Calculated properties

At the HSE06 with spin–orbit coupling level, hole-type charge carriers in B1 BaO shows an absolute Seebeck coefficient S(T = 600 K) at doping level N = 1e+18 cm⁻³ of 759 uV/K, an absolute Seebeck coefficient S(T = 600 K) at doping level N = 1e+19 cm⁻³ of 561 uV/K, an absolute Seebeck coefficient S(T = 600 K) at doping level N = 1e+20 cm⁻³ of 365 uV/K and an absolute Seebeck coefficient S(T = 600 K) at doping level N = 1e+21 cm⁻³ of 186 uV/K.
At the HSE06 with spin–orbit coupling level, electron transport in GeSi$_{2}$O$_{6}$ (C2/c, #15) shows an absolute Seebeck coefficient S(T = 600 K) at doping level N = 1e+18 cm⁻³ of -505 uV/K, an absolute Seebeck coefficient S(T = 600 K) at doping level N = 1e+19 cm⁻³ of -309 uV/K and an absolute Seebeck coefficient S(T = 600 K) at doping level N = 1e+20 cm⁻³ of -132 uV/K.